Calculated properties

Zr3AlC (Cmcm); v2-sregTM; calculated band gap: 0.00 eV